Simulation summary

compound, symmetry, case, method, remark, result
RbGdSi(CN₂)₄, I4̄, -, HSE06, -, calculated Eg (direct) 5.72 eV
Ta₂ReCo, Fm3̄m, (3 3 1) face, r²SCAN, -, specific surface energy 3.08 J/m²
K2Pb3O4, P1, -, r²SCAN, -, net magnetic moment μ 0.00 μB/atom
FeSi₁₆C₁₅, Cm, -, r²SCAN, -, net magnetic moment μ 0.00 μB/atom
ZnMo2O7, Pa-3, -, r²SCAN, -, shear modulus 20 GPa; Young's modulus 48 GPa
Ba₅Ir₄As₄Br₂F₄, I4/mmm, -, r2SCAN+rVV10, -, mass density 8.03 g/cm^3; decomposition energy ΔEd (compound minus competing phases) 23 meV per atom; cohesion energy 5.31 eV atom⁻¹; N(EF) 0.28 per eV per atom
W₂Cu, I4/mcm, -, r²SCAN, -, calculated energy gap 0.00 eV
LiBe₂BS₄, Pmn2₁, -, "a calculation of effective masses (r2SCAN on HSE06's structure, without spin-orbit coupling)", -, electron density-of-states effective mass 1.02 m0; hole DOS mass 0.88 m0; ⟨mh*⟩ 0.72 m0; closest approach in energy of the next band to the lowest conduction band in the vicinity of the CBM 1.06 eV; smallest principal value of the conduction-band effective mass tensor 0.43 m0; largest principal value of the conduction-band effective mass tensor 3.78 m0
AgWO4, P-1, -, r²SCAN, -, shear modulus 40 GPa; Young's modulus 104 GPa
Ru₃Zn, P2₁/m, (0 0 1) face, r²SCAN, -, specific surface energy 1.78 J/m²
CaCdHf₂O₆, P2₁/m, -, HSE06, -, calculated energy gap 5.02 eV
Ba₆PdTi₂₃O₅₄, Pm, -, r²SCAN, -, cell volume per atom 12.5 Å³ per atom
Cs₃(H₂S)₃(SeH)₂Br, Cm, -, HSE06, -, net magnetic moment μ 0.00 μB/atom
Na22Ge4S9, P1, -, HSE06, -, calculated energy gap 1.31 eV
LaThB₄C₂, R3̄m, -, r²SCAN, -, cell volume per atom 12.7 Å³ per atom
Li2Ta5Ru3Ir3Al2Sn3, Imm2, (001) surface, r²SCAN, may be polar, specific surface energy 2.22 J/m²